First-principles data

Formula	Symmetry	Method	Result
Ba3P4O13	P-1	DFT (r2SCAN)	B/G 2.08; longitudinal acoustic velocity 4.57 km s⁻¹; vt 2.47 km s⁻¹; mean sound velocity vm 2.76 km s⁻¹; θD 332 K; minimal lattice thermal conductivity (k_min) 0.86 W/mK
triclinic C₂₂H₂₄N₂O₆S	P1	r²SCAN+rVV10	shear elastic modulus 4.8 GPa; elastic modulus (E) 12.7 GPa; Poisson's ratio ν 0.32; theoretical density 1.42 g cm⁻³; inverse volume compressibility 11.5 GPa; universal anisotropy index A^U 1.8
monoclinic GaPd₆Sr₂Si	C2/m	DFT (r2SCAN)	bare intraband plasma frequency ħω_p 3.44 eV; minimum unscreened plasma energy over polarizations 3.19 eV; lowest plasmon energy 9.77 eV; percentage of solar radiation absorbed by an opaque slab 45 %; VLT (10 nm film) 27 %; width of the hyperbolic frequency range 0.00 eV
monoclinic Cu₃Si	C2/m	DFT (r2SCAN)	orbital-resolved DOS at EF for Cu 3d (eV⁻¹ per Cu atom) 0.081; orbital-resolved DOS at EF for Si 3p (eV⁻¹ per Si atom) 0.32
trigonal CdBiTlCl₆	P3̄1c	hybrid DFT (HSE06)	calculated band gap 4.32 eV
Au5Ge2Bi2	C2/m	DFT (r2SCAN)	width of the hyperbolic frequency range 0.00 eV; average interband contribution to Im(ε) in the 800–2500 nm range 48
monoclinic BaS₂C₂N₂	C2/c	DFT (r2SCAN)	principal component of the electric field gradient at the nitrogen site -3.92 ×10²¹ V/m²; nitrogen electric field gradient (EFG) asymmetry parameter 0.26; size of the N NMR quadrupolar coupling CQ 1.94 MHz; highest zero-field quadrupole resonance frequency of the N nuclei 1.58 MHz; principal component of the electric field gradient at the sulfur site 21.4 ×10²¹ V/m²; sulfur electric field gradient (EFG) asymmetry parameter 0.08
orthorhombic PaBaNaO₄	Imma	DFT (r2SCAN)	electron density-of-states effective mass 3.4 m_0; CB effective density of states at 300 K 1.6e+20 per cm³; energy of the next conduction band above the lowest one 0.21 eV; effective hole mass 11 m_0; hole density-of-states effective mass 16 m_0; Nv at 300 K 1.6e+21 per cm³